Simulation summary

DFT-r2SCAN run on C1 I1 La1 N2 (P21/m, monoclinic) finished: mean distance from I to its 16 nearest neighbours = 3.533 Å